Calculated properties

According to HSE06-D3(BJ)//r2SCAN+rVV10, the reaction O-Hf(NEtMe)3* + H2Se → O-Hf(NEtMe)2(SeH)* + HNEtMe (co-reactant's ligand exchange; following O-H* + Hf(NEtMe)4 → O-Hf(NEtMe)3* + HNEtMe; the grafted Hf is bonded to one O and one OH of the surface) on α-cristobalite SiO2(101) with 4.9 Q3 silanols (single Si-OH) per nm² (lateral cell area of 1.63 nm²) (remark: not checked against measurements; includes a rearrangement after desorption; other bonds change too) has a product desorption energy of -0.67 eV.